Computed values

We ran r2SCAN+rVV10 on SbF5 [C2/c, No. 15] and found that its vibrational free energy (50 K) is 58 meV/atom, its vibrational free energy (100 K) is 55 meV/atom, its vibrational free energy (200 K) is 41 meV/atom, its vibrational free energy (298 K) is 19 meV/atom, its vibrational free energy (600 K) is -86 meV/atom and its vibrational free energy (1000 K) is -281 meV/atom.

We ran DFT-r2SCAN on ordered Sr0.5Ca0.5O [P4/mmm, No. 123] and found that its nearest neighbours (Ca–O) is 2.50 Å and its nearest neighbours (Sr–O) is 2.50 Å.

We ran r2SCAN+rVV10 and r2SCAN on La2BaGe2S8 [Cc, No. 9] (remark: signs depend on the cell's orientation) and found that its piezoelectric stress coefficient (e31) is -0.13 C/m², its piezoelectric stress coefficient (e32) is 0.12 C/m², its piezoelectric stress coefficient (e33) is -0.05 C/m² and its piezoelectric stress coefficient (e35) is 0.14 C/m².

We ran HSE06+SOC on electrons in Ba2TiSe3S [Immm] and found that its Seebeck coefficient at 300 K (doping 1e+18 per cm³) is -427 μV/K, its Seebeck coefficient at 300 K (doping 1e+19 per cm³) is -230 μV/K and its Seebeck coefficient at 300 K (doping 1e+20 per cm³) is -53 μV/K.